| formula | space group | case | functional | result |
|---|---|---|---|---|
| Al₇Cu | C2/m, no. 12 | -3.6% biaxial strain in the (001) plane, other dimensions held | DFT-r2SCAN | average nearest-neighbor distance ⟨d_NN⟩ 2.680 angstrom; d_min(Al–first shell) 2.673 angstrom; longest Al bond length in the first coordination shell 2.794 angstrom |
| Ru₆Ta₅Ti | P2/m, no. 10 | at 3 GPa | DFT-r2SCAN | longest Ta bond length in the first coordination shell 2.922 angstrom; ΔV/V_0 -1.105 % |